First-principles data

| compound | space group | system | expt. | method | result |
|---|---|---|---|---|---|
| platinum indium germanide PtInGe | P4/nmm, No. 129 | (101) surface plane | - | r2SCAN+rVV10 | γ_surf 1.03 J/m2 |
| Cs2PSe5 | P-1 | - | - | r2SCAN+rVV10 | formation energy -0.78 eV/atom |
| Bi2Se3 (bismuth selenide) | Pnma, No. 62 | - | - | r2SCAN's bands fitted to HSE06's (with spin-orbit coupling) | HSE06+SOC band gap of the bands used 0.91 eV |
| magnesium tantalum nitride MgTa2N4 | Cmcm, No. 63 | - | - | HSE06 hybrid DFT | magnetization M 0.00 μ_B/atom |
| zinc beryllium selenide ZnBe3Se4 | R3m, No. 160 | temperature: 300 | - | Boltzmann equation in PBEsol | isotropic average of κph at T = 300 K from the Peierls-Boltzmann equation at the PBEsol level 27.00 W/(m K); lowest directional κL at 300 K from the PBEsol phonon Boltzmann transport equation 16.83 W/(m K); ratio of κph in the most conductive direction to that in the least conductive (300 K, Boltzmann equation, PBEsol) 1.91; mean relative phonon linewidth at 300 K (BTE, PBEsol) 0.44 %; relative contribution of phonon coherences to the lattice thermal conductivity at 300 K (BTE, PBEsol) 0.85 % |
| sodium indium oxide Na3InO3 | P-1, No. 2 | - | - | HSE06 hybrid DFT | calculated direct gap Eg^dir 3.05 eV |
| hcp Hf | P63/mmc | (10-10) surface | - | r2SCAN meta-GGA | γ_surf 2.07 J/m2 |
| MgCO3 (magnesium carbonate) | R-3c, No. 167 | temperature: 300 | thermal conductivity 5.83 W/(m K) (magnesite, polycrystal, 298 K), thermal conductivity 5.83 W/(m K) (magnesite, polycrystal, 298 K, average over crystal orientations) | Boltzmann equation in PET-OMat, on a structure that the potential relaxed and DFT didn't | ratio of coherences' conductivity κC to total lattice thermal conductivity at 300 K (Boltzmann equation, machine-learned force field) 2.73 %; relative weight of the four-phonon channel in the scattering of phonons that carry heat, from MLIP-based Boltzmann transport at 300 K 12.7 %; MFP below which phonons contribute 50% of κ_lat at 300 K (ML potential, BTE) 17.7 nm; lattice thermal conductivity κa at 300 K (Boltzmann transport, ML potential) 14.71 W/(m K); BTE-calculated LTC along the b axis at 300 K using a machine-learning force field (MLFF) 14.71 W/(m K); MLIP-based BTE lattice thermal conductivity along c at 300 K 14.95 W/(m K) |
| scandium indium oxide Sc5In2O2 | Imma, No. 74 | - | - | r2SCAN meta-GGA | bulk modulus B0 88 GPa |
| indium tin sulfide InSnS3 | R-3, No. 148 | - | - | HSE06 hybrid DFT | calculated direct gap Eg^dir 1.42 eV |
| ordered CdTe0.75Se0.25 | Pmm2, No. 25 | - | - | strained cells' levels (r2SCAN, without spin-orbit coupling) | deformation potential constant for holes 2.0 eV |
| ZnMnIn4S8 | Cm | - | - | r2SCAN+rVV10 | formation energy -0.83 eV/atom |
| copper beryllium gallium sulfide CuBe2GaS4 | I-4, No. 82 | - | - | r2SCAN meta-GGA | density 3.55 g/cc; signed distance to the hull of all other phases (positive above) 16 meV atom⁻¹; E_coh 4.22 eV/atom |
| lead bismuth oxide PbBi2O5 | Pnma, No. 62 | - | - | r2SCAN+rVV10 | V/N 15.7 Å3/atom |
| anti-CdI2-type Ti2O | P-3m1 | - | - | linear response in PBEsol | electron-phonon coupling constant λ 0.27 |
| TeSe | P1, No. 1 | - | - | r2SCAN meta-GGA | calculated EP at the smallest direct gap 2.34 eV |